{"compound": "ordered PbS₀.₇₅Se₀.₂₅", "space_group": "No. 11", "method": "LDA", "remark": "doubtful: the gap is so narrow that the bands may be inverted", "hole mass (harmonic mean over directions) [m_e]": 0.112}
{"compound": "VAu₇Cu₈", "space_group": "No. 139", "system": "middle pair", "method": "r2SCAN", "lattice constant a [Å]": 8.199, "lattice constant c [Å]": 13.70, "shortest distance between the two V atoms [Å]": 3.853}
{"compound": "Ba₃SrPt₄Te₄", "space_group": "No. 12", "method": "r2SCAN", "volume [Å³ per atom]": 29}
{"compound": "(100)-oriented GeSiC surface", "space_group": "No. 119", "system": "film thickness 10.0 Å", "method": "OFR2", "density of states within about 0.2 eV of the Fermi level [states/eV per atom]": 0.182}